Calculated properties

the reaction Al(Me-amd)Cl2* → Al(Me-amd)Cl* + Cl* on Al-terminated NiAl(100), Me-amd: N,N'-dimethylacetamidinate | optB88-vdW//rev-vdW-DF2 (remark: this method puts whole depositions too far uphill) | reaction energy (each species adsorbed separately): -0.10 eV
bond scission of adsorbed HCOOH that gives HCOO* and H* on iridium (100) | optB88-vdW//rev-vdW-DF2 (remark: not checked against measurements) | reaction energy (each species adsorbed separately): -0.80 eV
the reaction N2H4* → NH2NH* + H* on Mo(110) precovered with 7.1 CO per nm², 1.12 nm² cell | rev-vdW-DF2 (remark: not checked against measurements) | reaction energy (each species adsorbed separately): -0.75 eV
reaction Rh(cod)(Cp)* + H* → Rh(cod)* + CpH* on Rh(100), cod: 1,5-cyclooctadiene | r2SCAN+rVV10//rev-vdW-DF2 (remark: this method puts whole depositions too far uphill) | reaction energy (each species adsorbed separately): -1.89 eV
cyclo[C(CHC)CHCHCHCH]* -> cyclo[C(CHC)CCHCHCH]* + H* on Al-terminated Ni2Al3(10-11) | rev-vdW-DF2 (remark: not checked against measurements) | reaction energy (each species adsorbed separately): 0.26 eV